DFT results

Sc3TlB (space group Pm-3m), (210) surface by DFT (r2SCAN) -> electron work function 3.22 eV
HfMoZn4 (space group F-43m), (331) surface plane by DFT (r2SCAN) -> surface energy γ 2.04 J m⁻²